a (010)-oriented orthorhombic Ti2TaAl3 surface [Cmmm, orthorhombic] (17.8 Å film) was studied in PBEsol, where its surface formation energy equals 1.75 J/m².